DFT results

DFT-PBEsol gives the (100) facet of In5Ti2 (P4/mbm, no. 127) (9.9 Å film) a surface formation energy of 1.28 J m-2. DFT-r2SCAN predicts that the (101) facet of Bi2Ti (I4/mcm, no. 140) (6.7 Å film) has a surface formation energy of 0.69 J m-2.